Simulation summary

Compound; Space group; Case; Method; Remark; Result
LaF3(0001); -; ligand transfer F* + AlH(CH3)2 → H* + AlF(CH3)2, which hands H to a top La atom (originally bonded to 9 F), 1.33 nm² cell; HSE06-D3(BJ)//r2SCAN+rVV10; "not checked against measurements; other bonds change too"; "ΔE_rxn (separated reactants → separated products) 0.45 eV; energy of the adsorbed product state with respect to the separated reactants -1.29 eV; energy change on desorption of the gaseous product 1.75 eV"
zinc-blende CdTe; -; Cd-site Ge, total magnetic moment 1 μB for q = +1 and 0 μB for q = 0; HSE06 + one-dimensional multiphonon theory; "from an extrapolated curve; other routes probably dominate; such values missed their lab check badly, and real capture can be far faster"; "electron capture cross-section σ_n at 300 K via direct multiphonon emission, defect charge q = +1 before capture 7.2e-16 cm²; electron capture cross-section σ_n at 150 K via direct multiphonon emission, defect charge q = +1 before capture 1.2e-17 cm²; electron capture cross-section σ_n at 450 K via direct multiphonon emission, defect charge q = +1 before capture 3.7e-15 cm²; C_n (300 K, direct multiphonon capture, defect charge q = +1 before capture) 2.7e-08 cm³/s; E_σ for electron capture near 300 K, initial charge state q = +1 0.12 eV"
hydroxyl-terminated monoclinic HfO2(-111) with 2.3 terminal and 2.3 bridged OH per nm²; -; band of the umbrella of CH3 bonded to S (one mode per cell) at the reacting site after the step OH* + MeSO3H → O3SMe* + H2O, supercell cross-section 1.3 nm²; DFT (PBEsol); "such values missed their lab check in r2SCAN+rVV10; the product may have lower forms"; band position (harmonic approximation) 1276 cm-1
CuAl2; I4/mcm, #140; freestanding 3.11 nm (110) film, 29 atomic layers, Al termination on both faces, as-cut d_12 = 1.35 Å to the subsurface Al layer, ordered H overlayer on the top face, coverage 4.9 atoms nm⁻²; RPBE on rescaled r2SCAN geometries; this method missed its lab check on elements' work functions; average work function of the top and bottom surfaces 4.23 eV
amorphous Si3N4 with 4.3 F and 4.3 NH per nm²; -; "etch step (*N)SiF3 + CHF3(g) → *N(CHF2) + SiF4(g) (CHF3 breaking the last Si-N back bond; once the site has reacted with 2 HF), at the Si that starts bonded to F at 1.57, F at 1.58, F at 1.58 and N at 1.67 Å, whose 1.67 Å bond breaks, 1.16 nm² cell"; HSE06-D3(BJ)//r2SCAN+rVV10; "r2SCAN+rVV10 missed its lab check on barriers; its edge-sharing tetrahedra may be unusually reactive; one patch of a glass that a learned potential made; one site of one small amorphous model; the surface is metastable, as it has a lower form"; "intrinsic activation barrier (referenced to the adsorbed reactants) 3.04 eV; relative TS energy (separated reactants = 0) 2.71 eV; backward barrier from the surface-bound products 3.50 eV; ΔE_overall (maximum of later-state minus earlier-state energy, incl. desorption) 3.04 eV"
diamond cubic Si; -; complex of Bi on a lattice site and Au on a lattice site, charge -1, spin 1/2, about C1 symmetry, nucleus: Si with 4 Si at 2.36 to 2.37 Å, 3.81 Å from the atom with the most spin, mean of 2 alike; r2SCAN on HSE06 geometries; -; site spin magnetisation (Voronoi-cell integration) 0.032 electrons
hexagonal 2H-WSe2 (P63/mmc) with Se sites 1% occupied by N (3.2×10²⁰ dopants/cm³); -; periodically doped bulk layered solid, neutral dopants, cell held at the pristine r2SCAN+rVV10 size and shape, no spin-orbit interaction; LAK on r2SCAN+rVV10 geometries; "not checked against measurements; its carriers are neither clearly free nor bound"; calculated occupied–unoccupied gap of the doped cell on the sampled k-grid 0.048 eV
Ag; Fm-3m; Rh migration by the vacancy mechanism, on Ag's site, paired with a vacancy of Ag; r2SCAN meta-GGA; -; "Bader atomic charge of rhodium in the transition-state configuration -0.18 e; transition-state rhodium magnetic moment 0 Bohr magnetons; saddle-point relaxation volume -6.9 Å^3; shortest Rh–Ag separation in the transition-state geometry 2.66 angstrom"